Simulation summary

ωB97M-V/C-PCM//B3LYP-D4 run on aqueous oxidation of the Si-H bond of SiH2(NH2)-H (a cluster model of hydrogen-rich nitride or polysilazane) by HO2⁻, explicit solvation by 3 extra H2O, etchant conc. 1 M, nonconcerted oxidation, alternate mechanism to the lowest found (remark: this method missed its lab check; rough, as a constrained structure stands in for a saddle; probably too high, as this functional overestimates saddles with a long O-O bond) finished: Gibbs energy barrier at 25 °C (largest rise from the reactants or any minimum reached first) = 80.8 kJ/mol